{"compound": "Na10Pd5S9O", "space_group": "P1", "system": "middle pair", "method": "vdW-DF-cx", "remark": "doubtful: it includes the strain energy of another functional's geometry", "interaction energy of the pair (negative for attraction) [eV]": -0.103}
{"compound": "rhombohedral NaLi4NBr2", "space_group": "R-3m", "system": "(11-20) surface, 5.7 Å film", "method": "r2SCAN meta-GGA", "surface energy [J/m2]": 0.3}
{"compound": "monoclinic Zr2Ta2WC5", "space_group": "Cm", "system": "Hf atom occupying a Zr lattice site (site 2 of 2), 1 in 6", "method": "MS0", "density of states within about 0.4 eV of the Fermi level [states/eV per atom]": 0.281}
{"compound": "tetragonal Ca2CuO2Cl2", "space_group": "I4/mmm", "method": "HSE06 hybrid DFT", "remark": "doubtful: it includes the strain energy of another functional's geometry", "formation energy [eV/atom]": -2.1}
{"compound": "L12 MnPt3", "system": "Ta atom occupying a Mn lattice site, 1 in 8", "method": "r2SCAN meta-GGA", "spin polarisation near the Fermi level [%]": 15.84, "net spin moment of the cell [μB]": 31.78, "largest spin moment on one atom [μB]": 4.186}
{"compound": "rocksalt TaC", "system": "(001) surface, 6.7 Å film", "method": "rev-vdW-DF2", "remark": "doubtful: it includes the strain energy of another functional's geometry", "surface energy [J/m2]": 2.0, "experiment": "TaC (phase not stated): mean surface energy 1.29 J/m² (1373 K)"}
{"compound": "δ-Pd2Al3", "system": "vanadium atom occupying a Pd lattice site, 1 in 18", "method": "r2SCAN meta-GGA", "remark": "doubtful: the k-mesh, or the interpolation on it, may be too coarse", "lattice constant a [Å]": 4.231, "lattice constant c [Å]": 5.160}
{"compound": "tetragonal ordered W0.5Mo0.5", "space_group": "P4/nmm", "system": "(100) surface, 11.1 Å film", "method": "N12", "remark": "doubtful: it includes the strain energy of another functional's geometry", "surface energy [J/m2]": 3.4}
{"compound": "monoclinic SrTeO4", "space_group": "P2/c", "system": "(010) surface, 12.1 Å film", "method": "PBEsol+D3(BJ)", "ionization potential [eV]": 5.4}
{"compound": "Ti2NbMoC4", "space_group": "R-3m", "method": "r2SCAN meta-GGA", "formation energy [eV/atom]": -0.7}
{"compound": "trilayer nickelate La4Ni3O8", "system": "C atom occupying an O lattice site (site 1 of 3), 1 in 16", "method": "GGA-PBEsol", "density of states within about 0.4 eV of the Fermi level [states/eV per atom]": 0.360, "spin polarisation near the Fermi level [%]": -11.54, "net spin moment of the cell [μB]": 3.656, "largest spin moment on one atom [μB]": 0.476}
{"compound": "monoclinic CaZnP", "space_group": "C2/m", "system": "(001) surface, 18.8 Å film", "method": "HSE06 hybrid DFT", "calculated smallest direct gap [eV]": 1.475}
{"compound": "rhombohedral Ca3Au4Sn", "space_group": "R-3m", "system": "Cu atom occupying an Au lattice site (14-fold site), 1 in 16", "method": "r²SCAN+SOC", "density of states within about 0.4 eV of the Fermi level [states/eV per atom]": 0.371}
{"compound": "orthorhombic MgW2O6", "space_group": "Pmn2_1", "system": "Li atom occupying a Mg lattice site, 1 in 4", "method": "r²SCAN+SOC", "remark": "doubtful: it includes the strain energy of another functional's geometry", "substitution energy [eV]": -0.2}
{"compound": "TiSn2Pt2Se10", "system": "neutral vacant Se site (next to 1 Pt and 2 Sn) in a sheet, 30-atom cell", "method": "r2SCAN meta-GGA", "work function [eV]": 5.2}
{"compound": "cubic Rb2MnHgCl6", "space_group": "Fm-3m", "method": "DFT-LDA", "remark": "not the ground state; doubtful: it includes the strain energy of another functional's geometry", "formation energy [eV/atom]": -1.5}